ZnLi2I4 (space group No. 62) / r2SCAN and r2SCAN+rVV10 / ωLO,max: 281 cm^-1
Na4B2O5 (space group No. 15) / r²SCAN / ωLO,max: 1447 cm^-1
Mg2AsN3 (space group No. 36) / r²SCAN / ωLO,max: 915 cm^-1
monoclinic Na2B12H12 / r²SCAN / ωLO,max: 2593 cm^-1
GaTe (space group No. 166) / r2SCAN and r2SCAN+rVV10 / ωLO,max: 204 cm^-1
BaSc2O(BO3)2 (space group R32) / r²SCAN / ωLO,max: 1357 cm^-1
C8H20Br2CoO6 (space group No. 2) / r2SCAN+rVV10 and HSE06 / ωLO,max: 3444 cm^-1
C3H9Cl3GaOP (space group No. 9) / r2SCAN and r2SCAN+rVV10 / ωLO,max: 3143 cm^-1
In2Pd2O7 pyrochlore / r²SCAN / ωLO,max: 709 cm^-1
Y2Se2S (space group Cmcm) / r²SCAN / ωLO,max: 337 cm^-1
Ba2Ta6O21Te2 (space group No. 12) / r²SCAN / ωLO,max: 989 cm^-1
In3AlAs4 (space group P-43m) / r2SCAN and r2SCAN+rVV10 / ωLO,max: 344 cm^-1
LaSe2 (space group No. 14) / r2SCAN and r2SCAN+rVV10 / ωLO,max: 204 cm^-1
zircon-type VYO4 / r²SCAN / ωLO,max: 968 cm^-1
MgBi4O8 (space group No. 2) / r²SCAN / ωLO,max: 600 cm^-1
Bi2MgCaSr (space group No. 36) / r2SCAN and r2SCAN+rVV10 / ωLO,max: 256 cm^-1
Suzuki-type MgLi6Br8 / r²SCAN / ωLO,max: 342 cm^-1
Ba3Sr9Al4O16F4 (space group P422) / r²SCAN / ωLO,max: 808 cm^-1
Mn3Cs2S4 (space group No. 72) / r2SCAN+rVV10 and HSE06 / ωLO,max: 337 cm^-1
Sn2MnBa3O9 (space group No. 164) / r2SCAN+U and HSE06 / ωLO,max: 760 cm^-1
ZnHg2S3 (space group No. 156) / r²SCAN / ωLO,max: 327 cm^-1
Mn2In2O7 (space group Fd-3m) / r2SCAN+U and HSE06 / ωLO,max: 734 cm^-1
CrMn5O12 (space group No. 12) / r2SCAN+U+rVV10 and HSE06 / ωLO,max: 731 cm^-1
Sr6P3N (space group R-3) / r2SCAN and r2SCAN+rVV10 / ωLO,max: 368 cm^-1
Mo2SeS3 (space group No. 156) / r2SCAN and r2SCAN+rVV10 / ωLO,max: 467 cm^-1